First-principles data

Compound, Case, Method, Remark, Result
SiICH3 adsorbed on Si-terminated HfSi(210) (axes b < c < a), -, rev-vdW-DF2, -, sum of net atomic Bader charges over the adsorbate -0.44 e; change in work function due to adsorption of one adsorbate per 1.07 nm² -0.13 eV; ω_max of the adsorbate (harmonic) 3039 1/cm
Al(C2H5)3 adsorbed on Al/Ni-terminated NiAl(110) precovered with 0.6 iPr-amd per nm², "1.64 nm² cell, iPr-amd: N,N'-diisopropylacetamidinate", rev-vdW-DF2, -, sum of net atomic Bader charges over the adsorbate -0.26 e; work function shift upon adsorption 0.03 eV; ω_max of the adsorbate (harmonic) 2982 1/cm
Ru(Me-amd)(CO)2 adsorbed on Ru(10-15) precovered with 17.7 Si per nm², "1.69 nm² cell, Me-amd: N,N'-dimethylacetamidinate", rev-vdW-DF2, the surface itself rearranges; the layer rearranges into a lower form than its reference; the layer is metastable, sum of net atomic Bader charges over the adsorbate -0.81 e; work function shift upon adsorption -0.68 eV; ω_max of the adsorbate (harmonic) 3065 1/cm
adsorbed H atom on the Si-terminated Mo3Si(110) surface precovered with 17.0 O atoms/nm², cell cross-section 1.35 nm^2, rev-vdW-DF2, the surface itself rearranges; the layer rearranges into a lower form than its reference; the layer has a lower arrangement that the search missed; the search may have missed a lower arrangement of the layer; may include a further rebuilding of the surface, sum of net atomic Bader charges over the adsorbate -0.62 e; work function shift upon adsorption -0.27 eV; ω_max of the adsorbate (harmonic) 2236 1/cm